First-principles data

We ran HSEsol on Zr2TeO6 (space group P21/c) and found that its theoretical band gap is 4.44 eV.

We ran r²SCAN on the (001) surface of Li2Pt8Cu5 (space group P2/m) and found that its surface energy is 0.82 J/m2.